DFT results

- MoNb in #221: AM05 density of states within about 0.2 eV of the Fermi level 0.560 states/eV per atom, mean Fermi velocity 8.705 10⁵ m/s
- Ni3Se4 (trinickel tetraselenide) in #166: PET-OMat-S (machine-learned potential) (remark: doubtful: it includes the strain energy of another functional's geometry) energy of formation -0.2 eV/atom
- ordered ZnSi0.25Ge0.75O3 in #8, +2% (010) biaxial strain: DFT-HSE06 lattice constant a 14.32 Å, lattice constant b 5.631 Å, lattice constant c 10.40 Å, density 4.026 g/cm³, mean distance to the nearest neighbour 1.752 Å, shortest distance from Zn to its first shell of neighbours 1.947 Å
- Li2SiF6 (lithium silicofluoride) in #150: DFT-HSE06 mean electron mass 0.65 m_e
- AuTlI4 in C2/m: rev-vdW-DF2 (remark: doubtful: the gap is so narrow that the bands may be inverted) hole mass (harmonic mean over directions) 0.522 m_e
- GaNiCo2 in #123, up-down-up-down spin configuration: DFT-PBEsol density of states within about 0.4 eV of the Fermi level 1.513 states/eV per atom, largest spin moment on one atom 0.995 μB
- Ag2TeCl6 in R-3: GLLB-SC theoretical smallest direct gap 4.274 eV
- VFeIrNi in Pmmm: DFT-PBEsol (remark: doubtful) lattice constant a 3.592 Å, lattice constant b 3.646 Å, lattice constant c 3.650 Å, density 12.43 g/cm³, mean distance to the nearest neighbour 2.559 Å, shortest distance from V to its first shell of neighbours 2.559 Å
- orthorhombic perovskite GaYbO3: DFT-PBEsol (remark: 4f levels left out) theoretical smallest direct gap 3.893 eV
- SnRuLa3 in #221, pressurized to 4 GPa: HSE12s density of states within about 0.2 eV of the Fermi level 0.411 states/eV per atom
- C18H16N2O4 in P-1, -3% biaxial strain in the (100) plane, other dimensions held: PBEsol0 theoretical smallest direct gap 4.250 eV
- ZnEu in #62: PET-OMat-S (machine-learned potential) shear modulus (Hill average) 11.01 GPa, Young's modulus (Hill average) 29.19 GPa, Poisson's ratio (Hill average) 0.325, longitudinal speed of sound in a polycrystal 2.565 km/s, transverse speed of sound in a polycrystal 1.305 km/s, elastic Debye temperature 143.6 K
- Cd2Ba2AsSbF2 in #99: DFT-r2SCAN hole mass (harmonic mean over directions) 0.371 m_e
- ordered CaAuSi0.75Ge0.25 in #146: MACE-MPA-0 (machine-learned potential) elastic constant C44 8.84 GPa, Poisson's ratio (Hill average) 0.428, longitudinal speed of sound in a polycrystal 3.323 km/s, transverse speed of sound in a polycrystal 1.179 km/s, elastic Debye temperature 139.5 K
- AlFe2Mn in #123: DFT-r2SCAN (remark: doubtful) energy of formation -0.2 eV/atom
- Cr5Ta in #65: PET-OMat-S (machine-learned potential) energy of formation 0.1 eV/atom
- Bi2Sr4S in #139: PBEsol+D3 (remark: doubtful: it includes the strain energy of another functional's geometry) energy of formation -1.4 eV/atom
- PbCd2HgSe4 in C2: DFT-HSE06 theoretical band gap 1.5 eV
- Cu3Ga in Pm-3m: MACE-MPA-0 (machine-learned potential) longitudinal speed of sound in a polycrystal 4.578 km/s, transverse speed of sound in a polycrystal 2.205 km/s, elastic Debye temperature 316.6 K
- IrNiGe2 in #14, -2.25% (001) biaxial strain: DFT-r2SCAN theoretical band gap 0.0 eV
- Pb2Sc2O5 in P4/mmm: DFT-HSE06 density 7.292 g/cm³, mean distance to the nearest neighbour 2.189 Å, lattice constant a 4.083 Å, lattice constant c 7.984 Å, mean distance from the Pb site to its first shell of neighbours 2.868 Å
- Fe2Pt2PdMn2Ni in C2/m: PBEsol+DMFT largest lasting moment of a d shell in the paramagnet 3.824 μB, largest instantaneous moment of a d shell 3.938 μB
- Hf3Si2N in #164: optPBE-vdW energy of formation -0.8 eV/atom
- Pd5Mo in #65: MACE-MPA-0 (machine-learned potential) bulk modulus 184 GPa
- β-tellurium(VI) oxide, under uniaxial strain of -1.6% in the [0001] direction: SG4 mean electron mass 0.52 m_e
- BiSnIn2Au in #156: MACE-MPA-0 (machine-learned potential) volume 28 Å³/atom
- SbGaN2 in #166: r2SCAN-L volume 12 Å³/atom
- HgTe (mercury(II) telluride) in #136: DFT (LDA) (remark: doubtful: the gap is so narrow that the bands may be crossed or inverted) theoretical smallest direct gap 0.071 eV; vs experiment: HgTe (F-43m): band gap 0.0 eV (300 K)
- CuPt2Pd2 in #63: DFT-PBEsol elastic Debye temperature 280.5 K
- NaIBr6 in #2: DFT-HSE06 (remark: doubtful: it includes the strain energy of another functional's geometry) energy of formation -0.5 eV/atom
- HgLi2GeS2Se2 in #42: DFT-HSE06 theoretical band gap 2.1 eV
- Ni3Ag6Sn2Bi in P3m1, on the lattice of Ni3Cu6Sn2Bi: DFT-HSE06 theoretical band gap 0.0 eV